Crystal, Symmetry, Method, Volume [Å³/atom]
Fe3Co2Mn, P4/mmm, MEAM (force field), 11.8